Simulation summary

Mg2ScAs2 in P-3m1, -2% biaxial strain in the (10-10) plane / HSE06+D3(BJ) / volume 19.2 Å³/atom
cubic Sr2MnNbO6 in Fm-3m, #225 / r2SCAN / volume 12.5 Å³/atom
BaMg2As2O8 in R-3 / PBEsol / volume 13.0 Å³/atom
orthorhombic ZrTe3Se in Ama2, #40 / r2SCAN / volume 30.8 Å³/atom
MoZn2 in Cmcm / PET-OMat-S (machine-learned potential) / volume 15.0 Å³/atom
orthorhombic Mg8SeTe7 in Pmm2, #25 / SCAN / volume 32.5 Å³/atom
tetragonal LuGaH4F2 in I4/mmm, #139 / SevenNet-0 (machine-learned potential) / volume 14.5 Å³/atom
cubic Ni2AgPb in Fm-3m, #225 / PBEsol / volume 14.8 Å³/atom